DFT results

MnCoGa (#107); r²SCAN; modulus of rigidity: 71.4 GPa; tensile modulus: 186 GPa; Poisson's ratio ν: 0.30; density ρ: 7.94 g/cm³; bulk modulus under hydrostatic loading: 156 GPa; universal anisotropy index A^U: 1.6